DFT results

monoclinic F7 In2 Zn2 in C2/m / r2SCAN meta-GGA / elastic constant (C11) 90.1 GPa / elastic constant (C12) 59.5 GPa / elastic constant (C13) 49.2 GPa / elastic constant (C22) 113 GPa / elastic constant (C23) 37.9 GPa / elastic constant (C33) 99.5 GPa
monoclinic C$_{6}$H$_{4}$Br$_{2}$ in P2$_{1}$/c / r²SCAN+rVV10 / elastic constant (C46) 1.9 GPa